Calculated properties

With LDA, we obtain for hexagonal Ga2InScO6 (P-6m2) (2:2 superlattice) a mean electron effective mass of 0.37 m_e. With r2SCAN, we obtain for GeSnO4 (P21/m) a mean electron effective mass of 0.25 m_e.